{"compound": "Hf3TiSe8", "system": "sheet", "method": "DFT (PBEsol)", "IP [eV]": 5.48}
{"compound": "indium gallium selenide (InGaSe2)", "system": "two-dimensional crystal", "method": "DFT (PBE)", "remark": "doubtful", "IP [eV]": 5.98}
{"compound": "HgGeCl6", "system": "sheet", "method": "HSE06@PBE", "IP [eV]": 8.42}
{"compound": "Sn2GeS5Se", "system": "two-dimensional crystal", "method": "DFT (PBE)", "remark": "doubtful", "IP [eV]": 6.58}
{"compound": "Hf2Te3S3", "system": "two-dimensional crystal, under an in-plane biaxial strain of +3%", "method": "r2SCAN meta-GGA", "remark": "doubtful", "IP [eV]": 4.85}
{"compound": "PtAsF", "system": "two-dimensional crystal, uniaxially strained in-plane by +0.75%, normal to a shortest lattice vector", "method": "DFT (PBE)", "remark": "doubtful", "IP [eV]": 6.03}
{"compound": "SnGeHf2O6", "system": "two-dimensional crystal, under an in-plane biaxial strain of +0.5%", "method": "r2SCAN meta-GGA", "remark": "doubtful", "IP [eV]": 6.22}
{"compound": "SnPbSSe", "system": "sheet", "method": "DFT (PBE)", "remark": "doubtful", "IP [eV]": 3.62}
{"compound": "ZrPtS2Se2", "system": "sheet, on the lattice of ZrSnS2Se2", "method": "DFT-LDA", "remark": "doubtful", "IP [eV]": 5.92}
{"compound": "tin sulfide (SnS)", "system": "two-dimensional crystal, under an in-plane biaxial strain of -1.5%", "method": "DFT (PBE)", "IP [eV]": 4.56}
{"compound": "indium sulfide (InS)", "system": "two-dimensional crystal", "method": "DFT (PBEsol)", "IP [eV]": 5.75}
{"compound": "NaNbCl6", "system": "sheet, -3% biaxial strain in its plane", "method": "DFT (PBE)", "IP [eV]": 7.64}
{"compound": "tungsten molybdenum selenide (WMoSe4)", "system": "two-dimensional crystal", "method": "DFT-LDA", "IP [eV]": 5.46}
{"compound": "titanium tin sulfide (TiSnS4)", "system": "two-dimensional crystal", "method": "r2SCAN meta-GGA", "IP [eV]": 6.53}
{"compound": "Pb2SSe", "system": "sheet, +2% biaxial strain in its plane", "method": "revPBE", "IP [eV]": 4.67}
{"compound": "HfSSe", "system": "sheet", "method": "HSE06@PBE", "IP [eV]": 6.20}
{"compound": "WMoS4", "system": "sheet", "method": "revPBE", "IP [eV]": 5.74}
{"compound": "indium chloride (InCl)", "system": "two-dimensional crystal", "method": "PW91", "IP [eV]": 5.18}
{"compound": "cadmium lead oxide (CdPbO2)", "system": "two-dimensional crystal, under an in-plane biaxial strain of -1%", "method": "MS2", "remark": "doubtful", "IP [eV]": 4.02}
{"compound": "BiSb3Se3Te3", "system": "two-dimensional crystal, uniaxially strained in-plane by +3%, normal to a shortest lattice vector", "method": "HSE06@PBE", "remark": "doubtful", "IP [eV]": 5.68}
{"compound": "Sc2BiSbSe4Te2", "system": "two-dimensional crystal", "method": "DFT (PBE)", "remark": "doubtful", "IP [eV]": 4.53}
{"compound": "HfSeTe", "system": "two-dimensional crystal, under an in-plane biaxial strain of +4.8%", "method": "r2SCAN meta-GGA", "remark": "doubtful", "IP [eV]": 5.58}
{"compound": "Bi4S3Se3", "system": "two-dimensional crystal", "method": "SCAN", "IP [eV]": 6.34}
{"compound": "HgSbSeS2", "system": "two-dimensional crystal", "method": "LAK", "IP [eV]": 6.14}